First-principles data

Crystal & Symmetry & Case & Functional & Remark & m$_{h}$* (harmonic average over directions) [mₑ] \\
\hline
Mg$_{2}$CdHgTe$_{4}$ & Cm, No. 8 & (001) in-plane biaxial strain of +1.5%, no out-of-plane cell relaxation & mBJ & - & 0.372 \\
GaSe & - & sheet & GLLB-SC & - & 0.483 \\
Sr2TiSnO6 & Fm-3m & +2% biaxial strain in the (001) plane, other dimensions held & PBEsol & doubtful & 1.112 \\
NaLiSe$_{2}$ & P3m1, No. 156 & - & r2SCAN & - & 1.651 \\